{"compound": "shorted MIM structure of (001)-oriented P4mm BaTiO3 with (110)-oriented, oxygen-terminated IrO2 plates", "system": "11 cation planes thick, ending in TiO2, rutile IrO2 strained to fit the film, abrupt single-domain model, polarity named as it started, planes counted from the interface that the polarization points away from", "method": "r²SCAN+rVV10", "remark": "not checked against measurements; the film didn't stay uniform, so its phase and any polarization are only the starting ones", "out-of-plane polar displacement of cations relative to anions in cation layer 7 [Å]": 0.07, "out-of-plane polar displacement of cations relative to anions in cation layer 8 [Å]": 0.05, "out-of-plane polar displacement of cations relative to anions in cation layer 9 [Å]": 0.07, "out-of-plane polar displacement of cations relative to anions in cation layer 10 [Å]": 0.04, "out-of-plane polar displacement of cations relative to anions in cation layer 11 [Å]": -0.01}
{"compound": "HfZrO4", "space_group": "Pc", "system": "S on O's site, on the O site with 2 Hf + 2 Zr neighbours at a mean 2.19 Å, net spin 1 μB at charge +5 and 0 μB at charge +4, in a metastable form at charge +4", "method": "HSE06", "remark": "it has rearranged away from the named sites; one charge is never the lowest (negative U); an unsure charge correction; one vibration describes it poorly; a lower structure may be missing; such values missed their lab check", "S (q = +5, from the q = +4 geometry)": 41, "accepting-mode phonon energy ħΩ for charge state +5, along the +5/+4 configuration coordinate [meV]": 34, "S (q = +4, from the q = +5 geometry)": 63, "accepting-mode phonon energy ħΩ for charge state +4, along the +5/+4 configuration coordinate [meV]": 34, "emission linewidth at 0 K for electron capture by the +5 charge state [eV]": 0.44}
{"compound": "zinc-blende InAs", "space_group": "F-43m", "system": "La on In's site, neutral", "method": "PBEsol", "remark": "from a small supercell, whose images affect the defect strongly; the host's gap nearly or wholly closes in this functional", "diagonal element of the isotropic on-site force-constant matrix of La [eV/Å²]": 7.7}
{"compound": "substitutional B on the Si site with added H near the SiO2/Si(001) interface", "system": "at a depth of 0.6 Å in the Si from interface 1", "method": "TASK", "remark": "one site in one model; shallow levels aren't counted", "charge state stable for all Fermi levels in the Si band gap [e]": 0.00}